Computed values

Calculations on Nb2TiZnO8 (#8) with r²SCAN yield a volume of 11.2 A^3/atom.
Calculations on ordered InTe0.5Se0.5 (#6) with r²SCAN yield a volume of 34.3 A^3/atom.